[DFT (r2SCAN)] alpha-praseodymium metaborate: αe = 4.56, electron polaron binding energy Ep = 362 meV, hole Fröhlich parameter αh = 4.78, hole-polaron binding energy Eb = 370 meV, average LO phonon energy = 73 meV
[DFT (r2SCAN)] calcite-type cadmium carbonate: αe = 3.53, electron polaron binding energy Ep = 152 meV, polaron effective mass m*p (electron) = 1.4 m0, hole Fröhlich parameter αh = 6.30, average LO phonon energy = 43 meV
[DFT (r2SCAN)] Na4B2O5 (space group C2/c): αe = 3.08, electron polaron binding energy Ep = 182 meV, polaron effective mass m*p (electron) = 1.0 m0, hole Fröhlich parameter αh = 16.9, average LO phonon energy = 57 meV
[DFT (r2SCAN)] LiB13C2 (space group #74): αe = 1.57, electron polaron binding energy Ep = 46 meV, polaron effective mass m*p (electron) = 1.3 m0, hole Fröhlich parameter αh = 2.24, hole-polaron binding energy Eb = 62 meV, polaron effective mass mp* (holes) = 2.5 m0